Calculated properties

| Formula | Symmetry | System | Method | Remark | Result |
|---|---|---|---|---|---|
| Ag₃CaGa₂ | P6/mmm, no. 191 | Si_Ga center, sublattice concentration 1/12 | r²SCAN | - | density of states within about 0.4 eV of the Fermi level 0.378 states/eV per atom |
| D022 vanadium trialuminide | - | Ge_V center, sublattice concentration 1/9 | HSE06 | - | density of states within about 0.4 eV of the Fermi level 0.263 states/eV per atom |
| PtSbSr | P6̄m2, no. 187 | v_Sb× center, supercell size: 24 atoms | r²SCAN | - | density of states within about 0.4 eV of the Fermi level 0.481 states/eV per atom |
| C₅Nb₄W₂ | C2, no. 5 | P_C center (site 4 of 5), sublattice concentration 1/15 | HSE06 | - | density of states within about 0.4 eV of the Fermi level 0.356 states/eV per atom |
| ordered InAs₀.₂₅Sb₀.₇₅ | P1̄, no. 2 | Sb_As× center, supercell size: 32 atoms | SCAN+rVV10 | - | density of states within about 0.4 eV of the Fermi level 0.530 states/eV per atom |
| LaNiRhSbSn | Cmme, no. 67 | - | rev-vdW-DF2 | - | density of states within about 0.4 eV of the Fermi level 0.587 states/eV per atom |
| Pd₃Se₄ | R3̄m, no. 166 | S_Se center (site 1 of 2), sublattice concentration 1/16 | r²SCAN+D3(BJ) | - | density of states within about 0.4 eV of the Fermi level 0.377 states/eV per atom |
| HfPd4Al3 | R-3m | Ta substituting for Hf, 1 in 4 | rev-vdW-DF2 | - | density of states within about 0.4 eV of the Fermi level 0.464 states/eV per atom |
| Al₂GaPt₄Y | R3̄m, no. 166 | Zn_Ga center, sublattice concentration 1/4 | r²SCAN+rVV10 | - | density of states within about 0.4 eV of the Fermi level 0.250 states/eV per atom |
| Ag₂Al₄Cu | R3m, no. 160 | Pb_Al center (next to 3 Ag, 6 Al and 3 Cu), sublattice concentration 1/16 | PBEsol | - | density of states within about 0.4 eV of the Fermi level 0.338 states/eV per atom |
| TaNi6In | P4/mmm | neutral Ni vacancy (next to 8 Ni and 4 Ta), 32-atom cell | BEEF-vdW | doubtful: the average over energy may be far from the value at the Fermi level itself, and can even change the other way | density of states within about 0.4 eV of the Fermi level 0.420 states/eV per atom |
| As₃GePd₄Sr₂ | P4̄m2, no. 115 | v_Pd× center (site 3 of 3), supercell size: 30 atoms | r²SCAN+rVV10 | - | density of states within about 0.4 eV of the Fermi level 0.488 states/eV per atom |
| AlPt₃ | P4/mbm, no. 127 | Mg_Al center, sublattice concentration 1/8 | r²SCAN | - | density of states within about 0.4 eV of the Fermi level 0.537 states/eV per atom |
| Li2MnZrSe4 | P2/m | neutral Mn vacancy, 32-atom cell | HSE06 | not the ground state | density of states within about 0.4 eV of the Fermi level 0.113 states/eV per atom; spin polarisation near the Fermi level 96.44 %; net spin moment of the cell 13 μB; largest spin moment on one atom 4.419 μB |
| BaMg4Ge3 | P4/mmm | - | BEEF-vdW | - | density of states within about 0.4 eV of the Fermi level 0.172 states/eV per atom |
| AuIn₂ | Fm3̄m, no. 225 | Ru_In center, with 12.5% ruthenium | r²SCAN+rVV10 | - | density of states within about 0.4 eV of the Fermi level 0.465 states/eV per atom; spin polarisation near the Fermi level -16.41 %; largest spin moment on one atom 1.915 μB |